Computed values

compound; space group; theory; result
NaAuS₂; C2/m; HSE06; "theoretical min. direct gap 2.10 eV; crystallographic density Dx 5.08 g/cm³; energy above the convex hull of competing phases 29 meV per atom"
NbI4; P21/c; HSE06; theoretical Eg 1.14 eV